First-principles data

CaBi2O6 (P42/mnm) | DFT (r2SCAN) | density ρ 7.24 g/cm3 | formation energy ΔEcp relative to the most competing phases 55 meV atom⁻¹ | cohesive energy of the solid 4.08 eV per atom
NiZn₂ (Immm, #71) | DFT (r2SCAN) | density ρ 8.56 g/cm3 | formation energy ΔEcp relative to the most competing phases 46 meV atom⁻¹ | cohesive energy of the solid 2.71 eV per atom | electronic DOS g(EF) 0.34 per eV per atom
GaSe (C2/m, #12) | r2SCAN+rVV10 | density ρ 5.00 g/cm3 | formation energy ΔEcp relative to the most competing phases 17 meV atom⁻¹ | cohesive energy of the solid 3.53 eV per atom [measured: GaSe (hexagonal (lamellar)): density 5.01 g/cm³]
ZrTiCN (R3m, #160) | DFT (r2SCAN) | density ρ 6.11 g/cm3 | formation energy ΔEcp relative to the most competing phases 69 meV atom⁻¹ | cohesive energy of the solid 7.15 eV per atom | electronic DOS g(EF) 0.30 per eV per atom
Cu₂HgO₄ (I4₁/amd, #141) | r2SCAN+U | density ρ 7.49 g/cm3 | formation energy ΔEcp relative to the most competing phases 98 meV atom⁻¹
Li₃Sm₃Te₂O₁₂ (Ia3̄d, #230) | r2SCANh | density ρ 6.36 g/cm3 | formation energy ΔEcp relative to the most competing phases -44 meV atom⁻¹
Ti2TaC3 (P-3m1) | DFT (r2SCAN) | density ρ 8.25 g/cm3 | formation energy ΔEcp relative to the most competing phases 20 meV atom⁻¹ | cohesive energy of the solid 7.62 eV per atom | electronic DOS g(EF) 0.24 per eV per atom
V₃BN (Cmcm, #63) | DFT (r2SCAN) | density ρ 5.96 g/cm3 | formation energy ΔEcp relative to the most competing phases 108 meV atom⁻¹ | cohesive energy of the solid 5.91 eV per atom | electronic DOS g(EF) 0.62 per eV per atom
Zn6Mn5Ge3N14 (P3) | DFT (r2SCAN) | density ρ 5.61 g/cm3 | formation energy ΔEcp relative to the most competing phases 119 meV atom⁻¹ | cohesive energy of the solid 3.94 eV per atom
LiSrAlSb₂ (P3m1, #156) | DFT (r2SCAN) | density ρ 4.31 g/cm3 | formation energy ΔEcp relative to the most competing phases 41 meV atom⁻¹ | cohesive energy of the solid 3.18 eV per atom
CdInSeI (R3m, #160) | r2SCAN+rVV10 | density ρ 5.41 g/cm3 | formation energy ΔEcp relative to the most competing phases 103 meV atom⁻¹ | cohesive energy of the solid 2.54 eV per atom
Cs₂Pb₂O₃ (I2₁3, #199) | DFT (r2SCAN) | density ρ 6.37 g/cm3 | formation energy ΔEcp relative to the most competing phases -52 meV atom⁻¹ | cohesive energy of the solid 3.61 eV per atom